Simulation summary

- Zr3Sb4 in I4/mmm, No. 139: r²SCAN+SOC DOS within ~0.4 eV of EF 0.467 states/eV per atom
- Cu2NiLa in R3m, No. 160: DFT-PBEsol volume 17 Å^3/atom
- IrV8 in I4/mmm, No. 139: r²SCAN+SOC DOS within ~0.2 eV of EF 1.093 states/eV per atom
- Mg2Y4MnCrB2 in I4/mmm: DFT-PBEsol compression modulus 68 GPa
- AlFe (001) in Imma, No. 74, 8.2 Å thick: DFT-PBEsol DOS within ~0.2 eV of EF 0.879 states/eV per atom, spin polarization near EF -38.39 %, maximum site-projected spin moment 2.113 μB
- GeC2N4 in Pn-3m, No. 224: DFT-PBEsol volume 23 Å^3/atom
- Cd4Mg4S4TeSe3 in I4/mmm, No. 139: DFT-HSE06 (remark: doubtful: the cell and its end members may not have kept one structure) energy relative to the composition-weighted average of MgCdSSe and MgCdSTe in their P4/mmm forms 6.948 meV atom⁻¹
- AuBaGe (11-20) in P-6m2, No. 187, 11.1 Å thick: r²SCAN+SOC vacuum work function 3.2 eV
- FeTl3Cl5 in Fmmm, No. 69, Mn_{Tl} (9-fold site), 1 in every 12 substituted: DFT-PBEsol a 11.72 angstrom, b-axis lattice constant 11.35 angstrom, unit cell dimension c 14.52 angstrom, mean distance between the dopant and its 9 nearest neighbours 3.292 angstrom, volumetric strain based on volume per atom -0.377 %
- δ-SnAu in P6_3/mmc, No. 194, Si_{Au}, 1 in every 16 substituted: DFT-r2SCAN DOS within ~0.4 eV of EF 0.347 states/eV per atom
- ZnTa8, slab cut parallel to the (110) plane, ca. 14 Å thick: DFT (LDA) vacuum work function 5.0 eV
- Cs2As2P in Fmmm: DFT-r2SCAN theoretical band gap 0.8 eV
- Co3Ca2O8 in C2/m, No. 12, Cl_{O} (site 1 of 3), 1 in every 16 substituted: r²SCAN+rVV10 (remark: doubtful: it includes the strain energy of another functional's geometry) substitution energy E_sub 1.6 eV
- Ir2RuW3 (101) in P4/mmm, No. 123, 10.7 Å thick: TM vacuum work function 4.6 eV
- AlLa3MgS7 in P6_3, No. 173, Se_{S} (site 3 of 3), 1 in every 14 substituted: DFT-r2SCAN theoretical width of the largest electronic gap close to EF 2.815 eV, theoretical energy gap between occupied and unoccupied states 2.815 eV
- ReWSSe3 in Pmn2_1, No. 31: r²SCAN+D3(BJ) formation energy -0.5 eV atom⁻¹
- Sc3Sb2Te in P6_3/mmc, No. 194, neutral Te_{i}, 48-atom simulation cell, with respect to the elemental phases: r²SCAN+SOC (remark: doubtful: it includes the strain energy of another functional's geometry) E_f 4.1 eV
- TiAl3-type InPd3, Ti_{Pd} (site 2 of 2), 1 in every 24 substituted: BEEF-vdW DOS within ~0.4 eV of EF 0.477 states/eV per atom
- cubic antiperovskite Ca3GeO, Na_{Ca}, 1 in every 24 substituted: DFT-r2SCAN (remark: doubtful: a reported test of magnetic order or of stability may not show what is said of it) mean distance between the dopant and its 2 nearest neighbours 2.387 angstrom
- Ni2TaHf3 in Fmm2, No. 42, neutral V_{Hf} (next to 7 Hf, 4 Ni and 4 Ta), simulation box of 36 atoms: DFT-r2SCAN DOS within ~0.4 eV of EF 0.907 states/eV per atom
- Pt3SnS4Se4 in P-3m1, No. 164, P_{S} (site 1 of 2), 1 in every 16 substituted: r²SCAN+D3(BJ)+SOC (remark: doubtful: it includes the strain energy of another functional's geometry) substitution energy E_sub 0.5 eV
- PbTe (11-20) in P6_3/mmc, No. 194, 13.5 Å thick: DFT (LDA) ionization potential 4.5 eV; vs experiment: PbTe (Fm-3m): ionisation energy 5 eV (sum of gap and electron affinity)
- MnRhNiGa in F-43m, (110) surface, 4.2 Å film: HSE03 DOS within ~0.2 eV of EF 0.361 states/eV per atom, spin polarization near EF 8.45 %, maximum site-projected spin moment 4.353 μB
- YSr4Se5 in I4/m, No. 87: DFT-HSE06 DOS within ~0.4 eV of EF 0.240 states/eV per atom
- Cd3MgSSe3 (010) in Cm, No. 8, 6.4 Å thick: DFT-HSE06 surface formation energy 0.4 J m-2
- CuPd7P2 (100) in I4/mmm, No. 139, 7.8 Å thick: DFT (LDA) (remark: doubtful: it includes the strain energy of another functional's geometry) surface formation energy 1.7 J m-2
- CrBaS2 in P4/nmm, No. 129, Cu_{Cr}, 1 in every 8 substituted: vdW-DF-C09 (remark: doubtful: it includes the strain energy of another functional's geometry) substitution energy E_sub -0.1 eV
- Ga2AgLa8 in C2/m, No. 12: vdW-DF2 DOS within ~0.4 eV of EF 1.240 states/eV per atom
- V5Pd in C2/m, (100) surface, 4.4 Å film: r²SCAN+D3(BJ) (remark: doubtful: it includes the strain energy of another functional's geometry) surface formation energy 3.1 J m-2
- Ag6RbCsTe4 in C2/m, No. 12: DFT-HSE06 mean nearest-neighbour (NN) distance of rubidium for a coordination number of 6 3.883 angstrom, mean nearest-neighbour (NN) distance of cesium for a coordination number of 6 3.952 angstrom
- Al8CuRu3 in Immm, No. 71: HISS theoretical band gap 0.0 eV
- BiSb3Te6 in P2_1/m, No. 11: HISS electron effective mass 0.20 m0